Relaxed structures from a DFT study of P substituting for Si at the coincidence interface of C54 TiSi2(001) with Ta-terminated WC-type TaN(0001)

They can include metastable forms and reference structures, such as a clean host or a free molecule. Learned potentials proposed many of the starting structures, and made any amorphous part.

A slab (N57PSi83Ta76Ti42), relaxed in r2SCAN with the first 59 atoms held:
259
Lattice="11.873 4.1324 0 2.3153 12.3972 0 0 0 34.83" pbc="T T F"
N 11.844 4.145 13.745
N 8.96 4.377 13.738
N 6.085 4.59 13.733
N 10.556 6.762 13.746
N 7.686 6.989 13.722
N 4.837 7.207 13.717
N 1.982 7.398 13.747
N 12.201 9.172 13.735
N 6.466 9.595 13.705
N 3.54 9.807 13.711
N 9.671 14.342 13.713
N 4.454 2.196 13.775
N 1.575 2.393 13.783
N 3.201 4.788 13.755
N 9.325 9.377 13.777
N 10.945 11.767 13.788
N 8.063 11.978 13.762
N 5.159 12.203 13.761
N 12.563 14.166 13.763
Ta 7.452 3.585 15.12
Ta 4.952 8.907 15.101
Ta 4.6 3.892 15.247
Ta 1.677 4.059 15.21
Ta 11.893 5.793 15.221
Ta 8.993 6.063 15.205
Ta 6.201 6.26 15.228
Ta 3.402 6.442 15.21
Ta 10.73 8.451 15.205
Ta 7.803 8.623 15.22
Ta 2.095 9.028 15.248
Ta 12.369 10.837 15.216
Ta 6.556 11.261 15.179
Ta 3.634 11.432 15.209
Ta 11.091 13.462 15.218
Ta 8.157 13.649 15.183
Ta 2.965 1.464 15.34
Ta 9.436 11.041 15.331
Ta 12.641 15.888 15.252
Si 10.111 5.504 17.448
Si 2.297 7.098 17.423
Si 11.968 9.564 17.449
Si 7.32 9.838 17.435
Si 5.025 10.939 17.399
Si 9.688 13.972 17.405
Si 5.088 2.686 17.46
Si 5.08 5.472 17.479
Si 7.348 7.04 17.46
Si 12.4 7.008 17.458
Ti 7.539 4.386 17.619
Ti 4.884 8.118 17.614
Si 2.646 9.87 17.597
Si 12.076 15.005 17.581
Ti 2.792 4.176 17.679
Ti 9.619 8.371 17.657
Ti 11.904 12.332 17.666
Ti 2.766 12.532 17.655
Ti 7.364 12.45 17.655
Si 2.771 1.491 17.88
Si 9.625 11.016 17.877
Ta 2.973 1.469 6.51
Ta 7.47 3.642 6.503
Ta 4.588 3.86 6.507
Ta 1.707 4.078 6.51
Ta 11.966 5.819 6.509
Ta 9.086 6.036 6.504
Ta 6.204 6.253 6.501
Ta 3.323 6.47 6.504
Ta 10.701 8.429 6.508
Ta 7.821 8.647 6.503
Ta 4.939 8.864 6.5
Ta 2.058 9.081 6.504
Ta 12.316 10.82 6.508
Ta 9.436 11.039 6.509
Ta 6.555 11.258 6.506
Ta 3.674 11.475 6.505
Ta 11.05 13.43 6.507
Ta 8.169 13.648 6.508
Ta 12.666 15.823 6.506
N 4.471 2.192 7.983
N 1.591 2.411 7.985
N 11.849 4.152 7.981
N 8.969 4.368 7.977
N 6.086 4.585 7.976
N 3.206 4.802 7.981
N 10.585 6.762 7.981
N 7.704 6.979 7.975
N 4.822 7.195 7.974
N 1.941 7.413 7.979
N 12.2 9.153 7.983
N 9.32 9.373 7.981
N 6.439 9.59 7.975
N 3.556 9.807 7.976
N 10.934 11.763 7.983
N 8.055 11.981 7.982
N 5.172 12.2 7.981
N 12.549 14.155 7.979
N 9.668 14.371 7.98
Ta 2.971 1.469 9.411
Ta 7.468 3.642 9.397
Ta 4.586 3.859 9.404
Ta 1.707 4.077 9.408
Ta 11.964 5.819 9.407
Ta 9.084 6.036 9.399
Ta 6.204 6.253 9.395
Ta 3.322 6.469 9.399
Ta 10.7 8.429 9.405
Ta 7.821 8.647 9.398
Ta 4.939 8.864 9.392
Ta 2.058 9.08 9.4
Ta 12.316 10.82 9.406
Ta 9.436 11.039 9.409
Ta 6.554 11.258 9.401
Ta 3.672 11.475 9.401
Ta 11.05 13.429 9.404
Ta 8.168 13.647 9.404
Ta 12.665 15.823 9.402
N 4.823 7.195 10.845
N 6.442 9.592 10.847
N 3.555 9.808 10.849
N 4.466 2.191 10.867
N 1.59 2.409 10.869
N 11.846 4.152 10.86
N 8.968 4.368 10.852
N 6.084 4.584 10.852
N 3.205 4.799 10.859
N 10.582 6.762 10.859
N 7.703 6.98 10.851
N 1.944 7.412 10.858
N 12.2 9.154 10.862
N 9.322 9.376 10.861
N 10.935 11.761 10.864
N 8.057 11.98 10.861
N 5.171 12.204 10.863
N 12.551 14.155 10.859
N 9.668 14.368 10.854
Ta 2.965 1.468 12.335
Ta 7.467 3.639 12.291
Ta 4.583 3.855 12.313
Ta 1.704 4.075 12.317
Ta 11.957 5.819 12.316
Ta 9.082 6.037 12.303
Ta 6.2 6.252 12.294
Ta 3.327 6.464 12.304
Ta 10.699 8.433 12.312
Ta 7.825 8.654 12.299
Ta 4.942 8.866 12.281
Ta 2.059 9.081 12.308
Ta 12.321 10.821 12.314
Ta 9.443 11.039 12.332
Ta 6.557 11.261 12.303
Ta 3.67 11.477 12.304
Ta 11.054 13.424 12.311
Ta 8.168 13.643 12.307
Ta 12.662 15.821 12.311
Ti 3.792 6.25 19.619
Ti 8.611 6.255 19.616
Si 8.684 3.512 19.706
Si 6.182 4.845 19.685
Si 10.97 4.838 19.72
Si 1.406 4.875 19.689
Si 10.997 7.622 19.676
Si 6.228 7.659 19.691
Si 3.729 8.994 19.704
Ti 6.156 10.382 19.7
Si 13.296 11.807 19.719
Ti 8.563 14.521 19.714
Ti 1.458 2.144 19.804
Si 3.915 3.475 19.783
Si 8.492 9.031 19.771
Ti 10.947 10.357 19.796
Si 3.855 11.782 19.794
Si 8.535 11.797 19.831
Si 6.19 13.107 19.837
Si 10.864 13.126 19.802
Ti 13.3 14.521 19.776
Si 3.789 4.878 21.84
Si 8.547 4.878 21.828
Ti 6.202 6.245 21.831
Si 3.846 7.627 21.823
Si 8.605 7.627 21.829
Si 6.128 8.974 21.845
Si 1.451 0.723 21.904
Ti 3.855 2.125 21.928
Si 1.502 3.545 21.898
Si 6.272 3.53 21.869
Ti 10.974 6.248 21.859
Ti 1.434 6.251 21.851
Si 10.906 8.954 21.884
Ti 3.789 10.369 21.88
Ti 8.539 10.38 21.914
Si 6.201 11.747 21.913
Si 10.946 11.779 21.892
Si 13.269 13.122 21.877
Si 8.514 13.153 21.918
Ti 10.917 14.545 21.885
Si 13.322 15.911 21.889
Si 4.975 6.925 23.947
Si 0.306 1.439 24.032
Si 2.597 2.8 24.015
Si 7.359 2.802 24.024
Ti 5.011 4.181 23.988
Ti 9.764 4.191 23.989
Si 2.67 5.578 23.995
Si 7.413 5.565 24.001
Si 9.718 6.921 23.955
Ti 2.63 8.323 23.987
Ti 7.38 8.318 23.976
Ti 12.128 8.311 24.021
Si 5.037 9.718 23.971
Si 9.793 9.699 23.988
Si 2.577 11.08 24.024
Si 12.1 11.057 23.979
Ti 4.983 12.458 24.025
Ti 9.751 12.457 24.021
Si 7.394 13.826 24.048
Si 12.145 13.846 23.98
Si 7.342 11.076 24.056
Si 5.014 2.8 26.137
Si 4.963 5.601 26.104
Si 9.722 5.594 26.102
Si 2.554 6.965 26.113
Si 7.285 6.951 26.121
Ti 4.987 8.324 26.081
Ti 9.732 8.305 26.094
Si 2.681 9.7 26.146
Si 7.438 9.684 26.148
Si 12.178 9.716 26.14
Si 5.024 11.044 26.128
Si 9.767 11.014 26.136
Ti 12.132 12.459 26.106
Si 12.109 15.188 26.11
Si 2.651 1.456 26.159
Ti 2.628 4.175 26.18
Ti 7.368 4.189 26.224
Si 12.015 6.911 26.155
Ti 2.595 12.456 26.222
Si 9.812 13.816 26.16
Ti 7.394 12.453 26.255
Ti 1.38 2.21 28.241
P 1.406 4.753 28.237
Si 10.737 5.059 28.243
Ti 3.609 6.184 28.229
Ti 8.42 6.211 28.23
Ti 8.6 14.5 28.224
Ti 13.403 14.642 28.238
Si 4.033 3.394 28.307
Si 8.787 3.41 28.251
Si 5.936 5.039 28.273
Si 6.078 7.665 28.294
Si 3.848 8.888 28.32
Si 8.607 8.961 28.305
Ti 11.069 10.334 28.293
Ti 6.261 10.368 28.266
Si 4.003 11.603 28.274
Si 8.807 11.674 28.265
Si 10.999 13.116 28.335
Si 5.937 13.223 28.31
Si 10.716 7.667 28.369
Si 13.249 12.05 28.383

A slab (N57PSi83Ta76Ti42), relaxed in r2SCAN with the first 59 atoms held:
259
Lattice="11.873 4.1324 0 2.3153 12.3972 0 0 0 34.83" pbc="T T F"
N 11.844 4.145 13.745
N 8.96 4.377 13.738
N 6.085 4.59 13.733
N 10.556 6.762 13.746
N 7.686 6.989 13.722
N 4.837 7.207 13.717
N 1.982 7.398 13.747
N 12.201 9.172 13.735
N 6.466 9.595 13.705
N 3.54 9.807 13.711
N 9.671 14.342 13.713
N 4.454 2.196 13.775
N 1.575 2.393 13.783
N 3.201 4.788 13.755
N 9.325 9.377 13.777
N 10.945 11.767 13.788
N 8.063 11.978 13.762
N 5.159 12.203 13.761
N 12.563 14.166 13.763
Ta 7.452 3.585 15.12
Ta 4.952 8.907 15.101
Ta 4.6 3.892 15.247
Ta 1.677 4.059 15.21
Ta 11.893 5.793 15.221
Ta 8.993 6.063 15.205
Ta 6.201 6.26 15.228
Ta 3.402 6.442 15.21
Ta 10.73 8.451 15.205
Ta 7.803 8.623 15.22
Ta 2.095 9.028 15.248
Ta 12.369 10.837 15.216
Ta 6.556 11.261 15.179
Ta 3.634 11.432 15.209
Ta 11.091 13.462 15.218
Ta 8.157 13.649 15.183
Ta 2.965 1.464 15.34
Ta 9.436 11.041 15.331
Ta 12.641 15.888 15.252
Si 10.111 5.504 17.448
Si 2.297 7.098 17.423
Si 11.968 9.564 17.449
Si 7.32 9.838 17.435
Si 5.025 10.939 17.399
Si 9.688 13.972 17.405
Si 5.088 2.686 17.46
Si 5.08 5.472 17.479
Si 7.348 7.04 17.46
Si 12.4 7.008 17.458
Ti 7.539 4.386 17.619
Ti 4.884 8.118 17.614
Si 2.646 9.87 17.597
Si 12.076 15.005 17.581
Ti 2.792 4.176 17.679
Ti 9.619 8.371 17.657
Ti 11.904 12.332 17.666
Ti 2.766 12.532 17.655
Ti 7.364 12.45 17.655
Si 2.771 1.491 17.88
Si 9.625 11.016 17.877
Ta 2.973 1.469 6.51
Ta 7.47 3.642 6.503
Ta 4.588 3.86 6.507
Ta 1.707 4.078 6.51
Ta 11.966 5.819 6.509
Ta 9.086 6.036 6.504
Ta 6.204 6.253 6.501
Ta 3.323 6.47 6.504
Ta 10.701 8.429 6.508
Ta 7.821 8.647 6.503
Ta 4.939 8.864 6.5
Ta 2.058 9.081 6.504
Ta 12.316 10.82 6.508
Ta 9.436 11.039 6.509
Ta 6.555 11.258 6.506
Ta 3.674 11.475 6.506
Ta 11.05 13.43 6.507
Ta 8.169 13.648 6.508
Ta 12.666 15.823 6.506
N 4.471 2.192 7.983
N 1.591 2.411 7.985
N 11.849 4.152 7.981
N 8.969 4.368 7.977
N 6.086 4.585 7.976
N 3.206 4.802 7.981
N 10.585 6.762 7.981
N 7.704 6.979 7.975
N 4.822 7.195 7.974
N 1.941 7.413 7.979
N 12.2 9.153 7.983
N 9.32 9.373 7.981
N 6.439 9.59 7.975
N 3.556 9.807 7.976
N 10.934 11.763 7.983
N 8.055 11.981 7.982
N 5.172 12.2 7.981
N 12.549 14.155 7.979
N 9.668 14.371 7.98
Ta 2.971 1.469 9.411
Ta 7.468 3.642 9.397
Ta 4.586 3.859 9.404
Ta 1.706 4.077 9.408
Ta 11.964 5.819 9.407
Ta 9.084 6.036 9.399
Ta 6.204 6.253 9.395
Ta 3.322 6.469 9.399
Ta 10.7 8.429 9.405
Ta 7.821 8.647 9.398
Ta 4.939 8.864 9.392
Ta 2.058 9.08 9.4
Ta 12.316 10.82 9.406
Ta 9.436 11.039 9.409
Ta 6.554 11.258 9.401
Ta 3.672 11.475 9.401
Ta 11.05 13.429 9.404
Ta 8.168 13.647 9.404
Ta 12.665 15.823 9.402
N 4.823 7.195 10.845
N 6.442 9.592 10.847
N 3.555 9.808 10.849
N 4.466 2.191 10.867
N 1.59 2.409 10.869
N 11.846 4.152 10.86
N 8.968 4.368 10.852
N 6.084 4.584 10.852
N 3.205 4.799 10.859
N 10.582 6.762 10.859
N 7.703 6.98 10.851
N 1.944 7.413 10.858
N 12.2 9.154 10.862
N 9.322 9.376 10.861
N 10.935 11.761 10.864
N 8.057 11.98 10.861
N 5.171 12.204 10.863
N 12.551 14.155 10.859
N 9.668 14.368 10.854
Ta 2.965 1.468 12.335
Ta 7.467 3.639 12.291
Ta 4.583 3.855 12.313
Ta 1.704 4.075 12.317
Ta 11.957 5.819 12.316
Ta 9.082 6.037 12.303
Ta 6.2 6.252 12.294
Ta 3.327 6.464 12.304
Ta 10.699 8.433 12.312
Ta 7.825 8.654 12.299
Ta 4.942 8.866 12.281
Ta 2.059 9.081 12.308
Ta 12.321 10.821 12.314
Ta 9.443 11.039 12.332
Ta 6.557 11.261 12.303
Ta 3.67 11.477 12.304
Ta 11.054 13.424 12.311
Ta 8.168 13.643 12.307
Ta 12.662 15.821 12.311
Ti 3.792 6.251 19.612
Ti 8.613 6.254 19.617
Si 8.685 3.509 19.711
Si 6.182 4.843 19.682
Si 10.971 4.838 19.724
Si 1.404 4.877 19.697
Si 11 7.624 19.681
Si 6.229 7.657 19.689
Si 3.728 8.993 19.703
Ti 6.155 10.381 19.697
Si 13.293 11.804 19.726
Ti 8.564 14.522 19.707
Ti 1.462 2.147 19.81
Si 3.92 3.477 19.778
Si 8.488 9.027 19.768
Ti 10.943 10.356 19.8
Si 3.855 11.782 19.793
Si 8.533 11.796 19.827
Si 6.194 13.111 19.832
Si 10.862 13.13 19.806
Ti 13.301 14.519 19.782
Si 3.789 4.879 21.823
Si 8.553 4.877 21.836
Ti 6.206 6.241 21.826
Si 3.846 7.625 21.82
Si 8.614 7.625 21.836
Si 6.132 8.971 21.841
Si 1.449 0.721 21.905
Ti 3.843 2.133 21.919
Si 6.273 3.528 21.856
Si 1.502 3.552 21.912
Ti 1.432 6.254 21.87
Ti 10.971 6.251 21.867
Si 10.898 8.953 21.897
Ti 3.786 10.365 21.878
Ti 8.548 10.373 21.904
Si 6.192 11.747 21.897
Si 10.946 11.784 21.893
Si 13.264 13.123 21.889
Si 8.511 13.155 21.9
Ti 10.921 14.544 21.902
Si 13.319 15.912 21.895
Si 4.992 6.911 23.919
Si 0.314 1.438 24.019
Si 7.367 2.826 24.031
Ti 5.004 4.193 23.971
Ti 9.77 4.183 24.004
Si 2.658 5.552 24.001
Si 7.424 5.567 24.001
Si 9.718 6.919 23.991
Ti 2.632 8.305 24.004
Ti 7.377 8.311 23.976
Ti 12.128 8.318 24.035
Si 5.026 9.704 23.971
Si 9.787 9.703 24.021
Si 2.576 11.081 24.025
Si 7.33 11.06 23.996
Si 12.054 11.052 23.988
Ti 4.994 12.463 24.023
Ti 9.725 12.455 24.012
Si 12.143 13.827 24.016
Si 7.389 13.861 24
Si 2.594 2.8 24.053
P 2.554 6.942 26.026
Si 5.02 2.817 26.118
Si 5.001 5.57 26.087
Si 9.781 5.564 26.134
Si 7.292 6.959 26.126
Ti 4.93 8.274 26.062
Si 7.398 9.706 26.119
Si 12.015 9.712 26.145
Si 2.698 9.754 26.143
Si 5.003 11.022 26.129
Si 9.646 11.08 26.146
Ti 7.367 12.473 26.111
Si 9.792 13.831 26.138
Si 12.161 15.175 26.144
Si 2.727 1.435 26.181
Ti 2.588 4.221 26.23
Ti 7.396 4.201 26.239
Si 12.114 6.91 26.155
Ti 9.726 8.285 26.176
Ti 12.168 12.425 26.163
Ti 2.639 12.465 26.219
Ti 3.614 6.396 28.085
Ti 6.326 2.262 28.226
Ti 8.438 6.151 28.21
Si 8.342 8.813 28.246
Ti 1.49 2.083 28.259
Si 8.845 3.342 28.299
Si 3.989 3.422 28.256
Si 10.768 4.95 28.29
Si 1.174 5.131 28.301
Si 5.89 5.079 28.289
Si 11.106 7.577 28.297
Si 6.08 7.689 28.308
Si 4.028 9.083 28.341
Ti 10.691 10.327 28.275
Ti 6.304 10.435 28.292
Si 4.013 11.689 28.261
Si 8.519 12.014 28.344
Si 6.264 13.144 28.341
Si 10.854 13.087 28.312
Ti 13.379 14.371 28.266
Si 12.829 11.782 28.653

A slab (N57PSi83Ta76Ti42), relaxed in r2SCAN with the first 59 atoms held:
259
Lattice="11.873 4.1324 0 2.3153 12.3972 0 0 0 34.83" pbc="T T F"
N 11.844 4.145 13.745
N 8.96 4.377 13.738
N 6.085 4.59 13.733
N 10.556 6.762 13.746
N 7.686 6.989 13.722
N 4.837 7.207 13.717
N 1.982 7.398 13.747
N 12.201 9.172 13.735
N 6.466 9.595 13.705
N 3.54 9.807 13.711
N 9.671 14.342 13.713
N 4.454 2.196 13.775
N 1.575 2.393 13.783
N 3.201 4.788 13.755
N 9.325 9.377 13.777
N 10.945 11.767 13.788
N 8.063 11.978 13.762
N 5.159 12.203 13.761
N 12.563 14.166 13.763
Ta 7.452 3.585 15.12
Ta 4.952 8.907 15.101
Ta 4.6 3.892 15.247
Ta 1.677 4.059 15.21
Ta 11.893 5.793 15.221
Ta 8.993 6.063 15.205
Ta 6.201 6.26 15.228
Ta 3.402 6.442 15.21
Ta 10.73 8.451 15.205
Ta 7.803 8.623 15.22
Ta 2.095 9.028 15.248
Ta 12.369 10.837 15.216
Ta 6.556 11.261 15.179
Ta 3.634 11.432 15.209
Ta 11.091 13.462 15.218
Ta 8.157 13.649 15.183
Ta 2.965 1.464 15.34
Ta 9.436 11.041 15.331
Ta 12.641 15.888 15.252
Si 10.111 5.504 17.448
Si 2.297 7.098 17.423
Si 11.968 9.564 17.449
Si 7.32 9.838 17.435
Si 5.025 10.939 17.399
Si 9.688 13.972 17.405
Si 5.088 2.686 17.46
Si 5.08 5.472 17.479
Si 7.348 7.04 17.46
Si 12.4 7.008 17.458
Ti 7.539 4.386 17.619
Ti 4.884 8.118 17.614
Si 2.646 9.87 17.597
Si 12.076 15.005 17.581
Ti 2.792 4.176 17.679
Ti 9.619 8.371 17.657
Ti 11.904 12.332 17.666
Ti 2.766 12.532 17.655
Ti 7.364 12.45 17.655
Si 2.771 1.491 17.88
Si 9.625 11.016 17.877
Ta 2.973 1.469 6.51
Ta 7.47 3.642 6.503
Ta 4.588 3.86 6.507
Ta 1.707 4.078 6.51
Ta 11.966 5.819 6.509
Ta 9.086 6.036 6.504
Ta 6.204 6.253 6.501
Ta 3.323 6.47 6.504
Ta 10.701 8.429 6.508
Ta 7.821 8.647 6.503
Ta 4.939 8.864 6.5
Ta 2.058 9.081 6.504
Ta 12.316 10.82 6.508
Ta 9.436 11.039 6.509
Ta 6.555 11.258 6.506
Ta 3.674 11.475 6.506
Ta 11.05 13.43 6.507
Ta 8.169 13.648 6.508
Ta 12.666 15.823 6.506
N 4.471 2.192 7.983
N 1.591 2.411 7.985
N 11.849 4.152 7.981
N 8.969 4.368 7.977
N 6.086 4.585 7.976
N 3.206 4.802 7.981
N 10.585 6.762 7.981
N 7.704 6.979 7.975
N 4.822 7.195 7.974
N 1.941 7.413 7.979
N 12.2 9.153 7.983
N 9.32 9.373 7.981
N 6.439 9.59 7.975
N 3.556 9.807 7.976
N 10.934 11.763 7.983
N 8.055 11.981 7.982
N 5.172 12.2 7.981
N 12.549 14.155 7.979
N 9.668 14.371 7.98
Ta 2.971 1.469 9.411
Ta 7.468 3.642 9.397
Ta 4.586 3.859 9.404
Ta 1.706 4.077 9.408
Ta 11.964 5.819 9.407
Ta 9.084 6.036 9.399
Ta 6.204 6.253 9.395
Ta 3.322 6.469 9.399
Ta 10.7 8.429 9.405
Ta 7.821 8.647 9.398
Ta 4.939 8.864 9.392
Ta 2.058 9.08 9.4
Ta 12.316 10.82 9.406
Ta 9.436 11.039 9.409
Ta 6.554 11.258 9.401
Ta 3.672 11.475 9.401
Ta 11.05 13.429 9.404
Ta 8.168 13.647 9.404
Ta 12.665 15.823 9.402
N 4.823 7.195 10.845
N 6.442 9.592 10.847
N 3.555 9.808 10.849
N 4.466 2.191 10.867
N 1.59 2.409 10.869
N 11.846 4.152 10.86
N 8.968 4.368 10.852
N 6.084 4.584 10.852
N 3.205 4.799 10.859
N 10.582 6.762 10.859
N 7.703 6.98 10.851
N 1.944 7.413 10.858
N 12.2 9.154 10.862
N 9.322 9.376 10.861
N 10.935 11.761 10.864
N 8.057 11.98 10.861
N 5.171 12.204 10.863
N 12.551 14.155 10.859
N 9.668 14.368 10.854
Ta 2.965 1.468 12.335
Ta 7.467 3.639 12.291
Ta 4.583 3.855 12.313
Ta 1.704 4.075 12.317
Ta 11.957 5.819 12.316
Ta 9.082 6.037 12.303
Ta 6.2 6.252 12.294
Ta 3.327 6.464 12.304
Ta 10.699 8.433 12.312
Ta 7.825 8.654 12.299
Ta 4.942 8.866 12.281
Ta 2.059 9.081 12.308
Ta 12.321 10.821 12.314
Ta 9.443 11.039 12.332
Ta 6.557 11.261 12.303
Ta 3.67 11.477 12.304
Ta 11.054 13.424 12.311
Ta 8.168 13.643 12.307
Ta 12.662 15.821 12.311
Ti 3.791 6.249 19.619
Ti 8.612 6.255 19.617
Si 8.685 3.511 19.708
Si 6.183 4.846 19.687
Si 10.97 4.836 19.722
Si 1.403 4.871 19.69
Si 10.999 7.621 19.676
Si 6.228 7.657 19.692
Si 3.729 8.992 19.704
Ti 6.156 10.381 19.698
Si 13.293 11.807 19.722
Ti 8.564 14.521 19.715
Ti 1.46 2.143 19.807
Si 3.917 3.478 19.787
Si 8.49 9.029 19.767
Ti 10.945 10.358 19.793
Si 3.855 11.782 19.796
Si 8.535 11.801 19.827
Si 6.193 13.114 19.834
Si 10.864 13.128 19.807
Ti 13.3 14.521 19.777
Si 3.782 4.879 21.848
Si 8.551 4.877 21.83
Ti 6.202 6.244 21.836
Si 3.845 7.623 21.823
Si 8.611 7.629 21.832
Si 6.129 8.973 21.848
Si 1.447 0.721 21.91
Ti 3.85 2.128 21.933
Si 1.509 3.544 21.906
Si 6.265 3.531 21.866
Ti 1.439 6.249 21.853
Ti 10.974 6.246 21.863
Si 10.917 8.945 21.864
Ti 3.787 10.365 21.88
Ti 8.543 10.377 21.902
Si 6.191 11.753 21.898
Si 10.945 11.779 21.893
Si 13.271 13.126 21.878
Si 8.51 13.151 21.917
Ti 10.918 14.549 21.891
Si 13.329 15.91 21.895
Si 4.968 6.921 23.949
Si 0.316 1.439 24.033
Si 7.362 2.83 24.025
Ti 5.006 4.192 23.991
Ti 9.772 4.182 23.993
Si 2.655 5.568 24.026
Si 7.419 5.563 24.002
Si 9.714 6.896 23.975
Ti 2.634 8.317 23.981
Ti 7.386 8.31 23.984
Ti 12.11 8.303 24.014
Si 5.027 9.711 23.977
Si 9.795 9.685 23.964
Si 2.58 11.07 24.04
Si 7.302 11.058 24
Si 12.122 11.053 23.956
Ti 4.991 12.459 24.029
Ti 9.735 12.455 24.043
Si 7.388 13.847 24.044
Si 12.149 13.841 23.983
Si 2.591 2.802 24.052
P 9.682 11.041 26.016
Si 5.009 2.829 26.143
Si 4.923 5.608 26.11
Si 9.779 5.559 26.119
Si 7.288 6.934 26.143
Si 2.511 6.971 26.137
Ti 4.984 8.302 26.083
Ti 9.741 8.309 26.091
Si 2.693 9.676 26.147
Si 7.391 9.68 26.115
Si 12.118 9.721 26.115
Si 5.026 11.026 26.15
Ti 12.033 12.431 26.088
Si 12.172 15.168 26.121
Si 2.724 1.432 26.179
Ti 2.561 4.191 26.244
Ti 7.39 4.208 26.21
Si 12.072 6.934 26.172
Ti 7.429 12.438 26.179
Ti 2.662 12.458 26.24
Si 9.805 13.914 26.183
Ti 10.593 10.407 28.101
Ti 1.457 2.131 28.247
Ti 8.445 6.074 28.232
Ti 3.662 6.354 28.247
Ti 6.327 2.348 28.265
Si 8.854 3.313 28.274
Si 3.989 3.487 28.271
Si 10.784 4.924 28.258
Si 1.086 5.004 28.307
Si 5.913 5.091 28.267
Si 10.867 7.615 28.332
Si 6.14 7.716 28.32
Si 4.026 9.063 28.333
Ti 6.441 10.432 28.259
Si 4.081 11.662 28.301
Si 13.019 11.722 28.339
Si 10.914 13.092 28.345
Ti 13.409 14.43 28.258
Si 8.57 8.628 28.393
Si 6.186 13.21 28.372
Si 8.383 12.245 28.644
